DFT results

We ran transition-state theory on optB88-vdW//r²SCAN+rVV10 on the reaction HfCp(NMe2)3 → Hf(C5H5)(NMe2)2* + NMe2* (HfCp(NMe2)3 = (cyclopentadienyl)tris(dimethylamido)hafnium) at a full inhibitor layer of pivalic acid (bound by tBuCOOH → C5H9O2* + ½ H2; 3.8 per nm²) on bare Ru(0001) surface (1.57 nm² cell, gas at 10 Pa) (remark: not checked against measurements; from a constrained structure, not a true saddle; the final products' energy is unknown; the inhibitors move aside, over an unknown barrier; with estimated vibrations) and found that its log10 of the net rate per site in s⁻¹ at 150 °C, ignoring competing reactions is -56.2, its log10 of the net rate per site in s⁻¹ at 250 °C, ignoring competing reactions is -46.8 and its log10 of the net rate per site in s⁻¹ at 350 °C, ignoring competing reactions is -40.4. When the reaction Hf(NMe2)4 → Hf(NMe2)3* + NMe2* (Hf(NMe2)4 = tetrakis(dimethylamido)hafnium) at a full inhibitor layer of chlorotrimethylsilane (bound by SiMe3Cl → SiC3H9* + Cl*; 2.0 per nm²) on bare W(110) surface (1.48 nm² cell, gas at 10 Pa) is calculated with transition-state theory on optB88-vdW//r²SCAN+rVV10 (remark: not checked against measurements; a product has no bond to the surface, and might desorb; from a constrained structure, not a true saddle; the inhibitors move aside, over an unknown barrier; the product can fall back, so it assumes a further step that takes 1 s; with estimated vibrations), the log10 of the net rate per site in s⁻¹ at 150 °C, ignoring competing reactions is -4.8, the log10 of the net rate per site in s⁻¹ at 250 °C, ignoring competing reactions is -6.5 and the log10 of the net rate per site in s⁻¹ at 350 °C, ignoring competing reactions is -8.6. We ran transition-state theory on r²SCAN+rVV10 on the reaction [C5H9O2]* + Ru(EtCp)2 → EtCp* + [C5H9O2]Ru(EtCp) (Ru(EtCp)2 = bis(ethylcyclopentadienyl)ruthenium) at a full inhibitor layer of pivalic acid (bound by tBuCOOH + NH2* → C5H9O2* + NH3; 3.4 per nm²), less one molecule per cell, on amorphous Si3N4 with 4.3 NH2 and 4.3 NH per nm² (1.16 nm² cell, gas at 10 Pa) (remark: not checked against measurements; from a constrained structure, not a true saddle; its edge-sharing tetrahedra may be unusually reactive; one patch of a glass that a learned potential made; the final products' energy is unknown; the slab has a lower form; with estimated vibrations) and found that its log10 of the net rate per site in s⁻¹ at 150 °C, ignoring competing reactions is -67.4, its log10 of the net rate per site in s⁻¹ at 250 °C, ignoring competing reactions is -54.8 and its log10 of the net rate per site in s⁻¹ at 350 °C, ignoring competing reactions is -46.2. When the reaction OH* + benzotriazole → C6H4N3* + H2O on methylated amorphous SiO2 with 2.8 Si-CH3/nm² and 1.4 OH/nm² (model of SiOCH) (1.45 nm² cell, gas at 10 Pa) is calculated with transition-state theory on r²SCAN+rVV10 (remark: this method missed its lab check on sticking probabilities; one patch of a glass that a learned potential made; the slab may have a lower form), the log10 of the net rate per site in s⁻¹ at 150 °C, ignoring competing reactions is -7.4, the log10 of the net rate per site in s⁻¹ at 250 °C, ignoring competing reactions is -6.4, the log10 of the net rate per site in s⁻¹ at 350 °C, ignoring competing reactions is -5.6 and the log10 of the net rate per site in s⁻¹ at 450 °C, ignoring competing reactions is -5.1. We ran transition-state theory on r²SCAN+rVV10 on the reaction RuO4 → RuO3* + O* at a full inhibitor layer of benzotriazole (bound by benzotriazole → C6H4N3* + ½ H2; 4.7 per nm²) on bare Cu(111) surface (1.48 nm² cell, gas at 10 Pa) (remark: not checked against measurements; from a constrained structure, not a true saddle; the adsorbed precursor is ionized, so this holds only at about one per cell; the inhibitors move aside, over an unknown barrier; the rate leaves out the wait in a deeper state, so may be far too fast; the top may be a constrained point on the way into the layer; with estimated vibrations) and found that its log10 of the net rate per site in s⁻¹ at 150 °C, ignoring competing reactions is -8.2, its log10 of the net rate per site in s⁻¹ at 250 °C, ignoring competing reactions is -6.5 and its log10 of the net rate per site in s⁻¹ at 350 °C, ignoring competing reactions is -5.3. We ran transition-state theory on optB88-vdW//r²SCAN+rVV10 on the reaction InMe3 → InMe2* + Me* (InMe3 = trimethylindium) at a full inhibitor layer of butanethiol (bound by BuSH → C4H9S* + ½ H2; 5.9 per nm²), less one molecule per cell, on bare Mo(110) surface (1.54 nm² cell, gas at 10 Pa) (remark: not checked against measurements; from a constrained structure, not a true saddle; other bonds change too; the inhibitors move aside, over an unknown barrier; the top may be a constrained point on the way into the layer; with estimated vibrations) and found that its log10 of the net rate per site in s⁻¹ at 150 °C, ignoring competing reactions is -3.8, its log10 of the net rate per site in s⁻¹ at 250 °C, ignoring competing reactions is -3.3 and its log10 of the net rate per site in s⁻¹ at 350 °C, ignoring competing reactions is -3.8. When the reaction [C4H9S]* + MoCl5 → Cl* + [C4H9S]MoCl4 at a full inhibitor layer of butanethiol (bound by BuSH + OH* → C4H9S* + H2O; 4.1 per nm²) on Mo native oxide, modeled as a-MoO3 with 4.1 OH/nm² (1.46 nm² cell, gas at 10 Pa) is calculated with transition-state theory on r²SCAN+rVV10 (remark: not checked against measurements; a lower path may exist; from a constrained structure, not a true saddle; one patch of a glass that a learned potential made; with estimated vibrations), the log10 of the net rate per site in s⁻¹ at 250 °C, ignoring competing reactions is -7.3, the log10 of the net rate per site in s⁻¹ at 400 °C, ignoring competing reactions is -5.8 and the log10 of the net rate per site in s⁻¹ at 550 °C, ignoring competing reactions is -4.8. When the reaction MoOF4 → MoOF3* + F* at a full inhibitor layer of acetic acid (bound by AcOH → C2H3O2* + ½ H2; 5.6 per nm²) on bare TiN(100) (1.78 nm² cell, gas at 10 Pa) is calculated with transition-state theory on optB88-vdW//r²SCAN+rVV10 (remark: not checked against measurements; each molecule is taken to wait as the bound ion; from a constrained structure, not a true saddle; its electronic state is in doubt; other bonds change too; the adsorbed precursor is ionized, so this holds only at about one per cell; the inhibitors move aside, over an unknown barrier; the product can fall back, so it assumes a further step that takes 1 s; with estimated vibrations), the log10 of the net rate per site in s⁻¹ at 250 °C, ignoring competing reactions is -5.0, the log10 of the net rate per site in s⁻¹ at 400 °C, ignoring competing reactions is -7.0 and the log10 of the net rate per site in s⁻¹ at 550 °C, ignoring competing reactions is -8.3. We ran transition-state theory on rev-vdW-DF2//r²SCAN+rVV10 on the reaction RuCpEt(CO)2 → Ru(C5H5)Et(CO)* + CO (RuCpEt(CO)2 = dicarbonyl(cyclopentadienyl)(ethyl)ruthenium) on Cu2O(100) with 5.6 bridging OH/nm² (model of native copper oxide) (1.43 nm² cell, gas at 10 Pa) (remark: this method missed its lab check on sticking probabilities; a lower path may exist; with estimated vibrations) and found that its log10 of the net rate per site in s⁻¹ at 150 °C, ignoring competing reactions is -15.7, its log10 of the net rate per site in s⁻¹ at 250 °C, ignoring competing reactions is -13.1, its log10 of the net rate per site in s⁻¹ at 350 °C, ignoring competing reactions is -11.2 and its log10 of the net rate per site in s⁻¹ at 450 °C, ignoring competing reactions is -9.9. When the reaction O-H* + MoOCl4 → O-MoOCl3* + HCl at a full inhibitor layer of ethanol (bound by EtOH + OH* → C2H5O* + H2O; 5.4 per nm²), less one molecule per cell, on non-crystalline Al2O3 with 7.2 surface OH groups per square nanometer (1.11 nm² cell, gas at 10 Pa) is calculated with transition-state theory on rev-vdW-DF2//r²SCAN+rVV10 (remark: not checked against measurements; from a constrained structure, not a true saddle; one patch of a glass that a learned potential made; the slab has a lower form; with estimated vibrations), the log10 of the net rate per site in s⁻¹ at 250 °C, ignoring competing reactions is -12.4, the log10 of the net rate per site in s⁻¹ at 400 °C, ignoring competing reactions is -9.8 and the log10 of the net rate per site in s⁻¹ at 550 °C, ignoring competing reactions is -8.1. We ran transition-state theory on rev-vdW-DF2//r²SCAN+rVV10 on the reaction HfCpCl3 → Hf(C5H5)Cl2* + Cl* (opening one of the surface's Si-Si bonds; HfCpCl3 = trichloro(cyclopentadienyl)hafnium) on H-terminated Si(100)-(2×1), one H per surface dimer atom (1.18 nm² cell, gas at 10 Pa) (remark: this method missed its lab check on sticking probabilities; the product can fall back, so it assumes a further step that takes 1 s; with estimated vibrations) and found that its log10 of the net rate per site in s⁻¹ at 150 °C, ignoring competing reactions is -21.5, its log10 of the net rate per site in s⁻¹ at 250 °C, ignoring competing reactions is -20.2, its log10 of the net rate per site in s⁻¹ at 350 °C, ignoring competing reactions is -19.3 and its log10 of the net rate per site in s⁻¹ at 450 °C, ignoring competing reactions is -18.7. When the reaction MoOCl4 → MoOCl3* + Cl* on amorphous TiO2 with 4.1 OH per nm² (1.46 nm² cell, gas at 10 Pa) is calculated with transition-state theory on r²SCAN+rVV10 (remark: this method missed its lab check on sticking probabilities; a lower path may exist; one patch of a glass that a learned potential made; the product can fall back, so it assumes a further step that takes 1 s), the log10 of the net rate per site in s⁻¹ at 150 °C, ignoring competing reactions is 3.6, the log10 of the net rate per site in s⁻¹ at 250 °C, ignoring competing reactions is 0.5, the log10 of the net rate per site in s⁻¹ at 350 °C, ignoring competing reactions is -1.9 and the log10 of the net rate per site in s⁻¹ at 450 °C, ignoring competing reactions is -3.6.